First-principles data

Q: What does HSE06 give for S-substitutional Co in freestanding ML 2H-WS2 (remark: a hybrid suits the metal reservoir poorly; not checked against measurements)?
A: The formation energy when neutral (from hcp Co and α-S) is 3.65 eV.

Task: estimate the rev-vdW-DF2 result for Te-substitutional Ni in freestanding ML 2H-MoTe2 (remark: a lower bound, as the guest's own compounds aren't counted; not checked against measurements).
Answer: ΔEf, neutral charge state, Mo-rich, Ni supplied by fcc Ni 2.37 eV and ΔEf, neutral charge state, Te-rich, Ni supplied by fcc Ni 2.64 eV

Task: estimate the HSE06 result for Mo-substitutional Al in freestanding ML 2H-MoS2 (remark: not checked against measurements).
Answer: neutral formation energy relative to fcc Al and bcc Mo 3.44 eV

Q: What does rev-vdW-DF2 give for N on Se's site in free-standing monolayer 2H-WSe2 (remark: a lower bound, as the guest's own compounds aren't counted; not checked against measurements)?
A: The ΔEf, neutral charge state, W-rich, N supplied by N2 gas is 0.29 eV and the ΔEf, neutral charge state, Se-rich, N supplied by N2 gas is 1.03 eV.

Q: What does HSE06 give for Ta on Mo's site beside a vacancy of Se in free-standing monolayer 2H-MoSe2 (remark: not checked against measurements)?
A: The formation energy when neutral (from bcc Ta, bcc Mo and solid Se) is 2.41 eV.